Calculated properties

PBE run on ordered CsAuBr₁.₅Cl₁.₅ (110) (Fmm2), 12.0 Å thick (remark: doubtful: the k-mesh, or the interpolation on it, may be too coarse) finished: ionization potential (IP) = 6.36 eV
TPSS run on NaAlGe (P4/nmm) finished: DOS within ~0.4 eV of E_F = 0.149 states/eV per atom